DFT results

Crystal  Symmetry  Case  Method  IP [eV]
YAlGeO5  Pbam  (201) surface  r²SCAN  6.97
RbPO2F2(210)  Pnma, No. 62  -  r²SCAN  7.33
Ag2CrCl6  P-1  (001) surface  r2SCAN+rVV10  6.98
AgSbTe2  R-3m  (01-15) surface  r²SCAN  4.57
Rb2Zn5As4  Cmcm  (100) surface  r²SCAN  2.67
Ga2Te3(010)  Cc, No. 9  -  r²SCAN  5.11
KVO2(SO4)·H2O(10-2)  P21/c, No. 14  -  r²SCAN  7.13
ordered Mg0.5Hg0.25Zn0.25Se(102)  I-42m, No. 121  -  r2SCAN+rVV10  6.14